Calculations on the band of the Si-H stretch of SiH bonded to three Si (one mode per cell) at the reacting site after the step SiH3CH3(g) → SiH2CH3* + H* (at neighbouring atoms of two dimers in one row (bare Si and bare Ge)) on clean (2 × 1) Si(001) surface (cell area 2.4 nm²) with GGA-PBEsol (remark: the product may have lower forms) yield a harmonic vibrational wavenumber ν̃ of 2077 cm-1. Calculations on the band of the rock of CH3 bonded to Si (mixed with the antisymmetric Si-C stretch of CH3 bonded to Si; the 3rd highest in wavenumber of 3 such; 3 modes per cell) at the reacting site after the step O-H* + SiMe3(OEt) → O-SiMe3* + EtOH on amorphous SiO2 surface carrying 4.1 × 10¹⁴ OH/cm² (cell area 1.5 nm²) with GGA-PBEsol (remark: such values missed their lab check in r2SCAN+rVV10; one small patch, and a learned potential made the glass; the product may have lower forms) yield an intensity-weighted average harmonic wavenumber of 669 cm-1.